{"formula": "BaSrMg2O8", "sg": "C2", "case": "2 + 2 superlattice", "xc": "r²SCAN", "average electron effective mass [m₀]": 1.58}
{"formula": "MgZn₃Hg₂TeSSe₄", "sg": "Cm", "case": "superlattice with 1/1 periodicity", "xc": "GGA-PBEsol", "remark": "doubtful: the gap is so narrow that the bands may be inverted", "average electron effective mass [m₀]": 0.05}
{"formula": "PNBrCl", "sg": "Cm", "case": "superlattice with 1/1 periodicity", "xc": "MS1", "remark": "doubtful", "average electron effective mass [m₀]": 2.72}
{"formula": "Hg2Mg4S2Te3Se", "sg": "Cm", "xc": "r²SCAN", "average electron effective mass [m₀]": 0.11}
{"formula": "ZnGa2Se2S2", "sg": "P-42m", "case": "2 + 2 superlattice", "xc": "r²SCAN", "average electron effective mass [m₀]": 0.20}
{"formula": "Ca₂SiGeO₆", "sg": "R-3m", "case": "superlattice with 2/2 periodicity", "xc": "HSE", "average electron effective mass [m₀]": 0.32}
{"formula": "BaSr2TeSe2", "sg": "Cc", "xc": "vdW-DF-cx", "remark": "doubtful", "average electron effective mass [m₀]": 0.35}
{"formula": "PtSnO", "sg": "Pca2₁", "xc": "GGA-PBEsol", "average electron effective mass [m₀]": 0.26}
{"formula": "LaBrClI", "sg": "Pm", "case": "superlattice with 1/1 periodicity", "xc": "SCAN+rVV10", "remark": "doubtful", "average electron effective mass [m₀]": 3.53}
{"formula": "CeSnO₄", "sg": "P4/mmm", "case": "superlattice with 1/1 periodicity", "xc": "MS-PBEl", "average electron effective mass [m₀]": 0.30}
{"formula": "AgAuGeO2", "sg": "C2/c", "xc": "r²SCAN", "remark": "doubtful", "average electron effective mass [m₀]": 0.36}
{"formula": "Rb₂SrCaAsP", "sg": "Pm", "case": "superlattice with 2/2 periodicity", "xc": "HSE", "average electron effective mass [m₀]": 0.25}
{"formula": "SnSi₃", "sg": "I-42d", "xc": "SCAN", "average electron effective mass [m₀]": 0.26}
{"formula": "La₂SeSF₂", "sg": "P2₁/m", "case": "superlattice with 2/2 periodicity", "xc": "r²SCAN", "average electron effective mass [m₀]": 0.47}
{"formula": "InS (indium monosulfide)", "sg": "Pnnm", "xc": "HSE", "average electron effective mass [m₀]": 0.36, "observed": "electron mass = 0.4 m_e (orthorhombic)"}
{"formula": "LiNbO3-type MgTiO3", "sg": "R3c", "xc": "optB88-vdW", "remark": "doubtful", "average electron effective mass [m₀]": 1.86}
{"formula": "CsKCAs2", "sg": "Cm", "case": "1 + 1 superlattice", "xc": "DFT-LDA", "remark": "doubtful", "average electron effective mass [m₀]": 1.11}
{"formula": "delafossite CuGaO2", "sg": "R-3m", "xc": "TPSS", "average electron effective mass [m₀]": 0.48}
{"formula": "M-fergusonite lutetium niobate", "xc": "HSE", "remark": "doubtful", "average electron effective mass [m₀]": 1.41}
{"formula": "Bi₂TaNbO₈", "sg": "P2", "case": "superlattice with 1/1 periodicity", "xc": "mTASK", "remark": "doubtful", "average electron effective mass [m₀]": 1.55}
{"formula": "Li₃AgH₄S₄", "sg": "P2", "xc": "HSEsol", "average electron effective mass [m₀]": 0.43}
{"formula": "ZrO2", "sg": "P42/nmc", "xc": "GGA-PBEsol", "average electron effective mass [m₀]": 0.76}
{"formula": "BeCu₂SiS₄", "sg": "Amm2", "xc": "r²SCAN", "average electron effective mass [m₀]": 0.32}
{"formula": "InAl₂GaAsPSb₂", "sg": "P1", "case": "superlattice with 1/1 periodicity", "xc": "r²SCAN", "remark": "doubtful", "average electron effective mass [m₀]": 0.18}